Computed values

compound  symmetry  system  theory  remark  result
PtNiSi2  #26  (010) facet, film 11.6 angstroms in thickness  PBEsol  -  DOS near E_F (about ±0.2 eV) 0.501 states/eV per atom
CoAl3  P4/mmm  (110) surface, 9.7 Å film  PBE  doubtful  DOS near E_F (about ±0.2 eV) 0.658 states/eV per atom
HfZrSe2Te2  #6  -  LDA  -  DOS near E_F (about ±0.2 eV) 0.230 states/eV per atom
lanthanum dicarbide (LaC2)  -  (110)-oriented slab, thickness t ≈ 14 Å  PBE  -  DOS near E_F (about ±0.2 eV) 0.329 states/eV per atom
MnP-type platinum monogermanide  #62  -  PBEsol  -  DOS near E_F (about ±0.2 eV) 0.245 states/eV per atom
rock-salt indium nitride  #225  (001) facet, film 14.1 angstroms in thickness  PBE+SOC  -  DOS near E_F (about ±0.2 eV) 0.081 states/eV per atom
Fe2NiSi  F-43m  (110) surface, 7.9 Å film  PBEsol  -  DOS near E_F (about ±0.2 eV) 0.866 states/eV per atom; spin polarisation in the vicinity of the Fermi level -31.99 %; largest single-site spin moment (m_max) 2.801 μB
B20 nickel monosilicide  -  (001) facet, film 11.2 angstroms in thickness  PBEsol  -  DOS near E_F (about ±0.2 eV) 0.347 states/eV per atom
BaPtSi  -  (001) film, about 10 Å thick (on the ordered crystal's own axes), with Ag for the outermost Pt  PBEsol  -  DOS near E_F (about ±0.2 eV) 0.465 states/eV per atom
V2RuFe  #123  (110) facet, film 4.1 angstroms in thickness  PBE  doubtful  DOS near E_F (about ±0.2 eV) 0.831 states/eV per atom
VMoNi4  #12  (100) facet, film 8.4 angstroms in thickness  PBE  -  DOS near E_F (about ±0.2 eV) 1.000 states/eV per atom
Fe5Ni2  #12  -  PBEsol  -  DOS near E_F (about ±0.2 eV) 1.075 states/eV per atom; spin polarisation in the vicinity of the Fermi level -12.84 %; largest single-site spin moment (m_max) 2.365 μB